Calculated properties

Q: What does r²SCAN+rVV10 give for a selenium-on-sulfur substitution in wurtzite cadmium(II) sulfide (space group P6$_3$mc, #186)?
A: The QTAIM charge of the Se atom with the defect in the 0 charge state is -0.83 e.